Simulation summary

crystal  case  functional  remark  result
amorphous In-Ga-Zn oxide (In:Ga:Zn = 4:1:1)  Zn atom (bonded to 5 O; to 4 O without the defect; 3.07 Å from the defect) at an O vacancy holding one H (charge -1; as H on metal; the missing O was bonded to 3 In and 1 Ga; nearest metals In at 1.6 Å, In at 1.7 Å, In at 2.5 Å, In at 3.3 Å and In at 3.4 Å)  HSE06 on r²SCAN geometries  such values missed their lab check; a learned potential made the glass; it may ionize in a larger cell; metals trap two of the electrons, and in HSE06 such forms are almost never as stable as charge +1  nuclear quadrupole coupling constant C_Q of ⁶⁷Zn -27.7 MHz
transition state of the gas-phase protolysis Ru(C2H5)Cp(CO)2 + N2H4 → Ru(NH2NH)Cp(CO)2 + C2H6  via the spin-singlet route  ωB97X-D3(BJ)  -  distance between the H and C atoms of the bond being made 1.44 Å; forming-bond H-C Mayer BO 0.43
BH3* + Cl* → BH2* + HCl* on Rh(111) (4.0 Cl/nm² precoverage)  A = 1.01 nm²  r²SCAN+rVV10//rev-vdW-DF2  the same calculation in rev-vdW-DF2 missed its lab check on clean surfaces' barriers; an adsorbed state may be short-lived; only an estimate, as no saddle converged; the slab's lower magnetic state isn't used  reverse barrier referenced to the products adsorbed separately 0.03 eV
reaction Ti(N(CH3)2)(Cp)* → Ti(N(CH3)2)* + (Cp)* on Si-terminated C54-TiSi2(111)  -  r²SCAN+rVV10//rev-vdW-DF2  this method puts whole depositions too far uphill; the surface itself rearranges  ΔE_rxn (species adsorbed separately) 1.09 eV